Computed values

CdAs2 [P2_1/c, #14], (001) face, 8.2 Å film / HSEsol (remark: doubtful: the cells may differ in a second way, such as a distortion that only some of them made, so their differences needn't come from the stated change) / calculated smallest direct gap: 0.987 eV
PbS [P6_3/mmc, #194], (11-20) face, 8.1 Å film / HSEsol / calculated smallest direct gap: 1.611 eV [experiment: bulk PbS (rocksalt, Fm-3m): smallest direct gap 0.41 eV (300 K)]
YBr3 [R-3, #148], 2D sheet, 4 layers / MS-B86bl / calculated smallest direct gap: 4.531 eV
SnPO3F [P2_1/c, #14] / TASK / calculated smallest direct gap: 5.120 eV
KAu3Sn3 [Pmmn], (100) surface, 4.7 Å film / HSE06 (remark: doubtful: the gap is so narrow that the bands may be crossed or inverted) / calculated smallest direct gap: 0.219 eV
CsK2Cl3 [Immm, #71], (010) face, 13.1 Å film / HSE12 / calculated smallest direct gap: 6.367 eV
CaPb2Te3, (010)-oriented film, about 10 Å thick, with Zn for the outermost Ca / HSE06 / calculated smallest direct gap: 0.777 eV
SrCa2Te3 [Immm, #71], (001) face, 13.6 Å film / HSE12+SOC / calculated smallest direct gap: 2.401 eV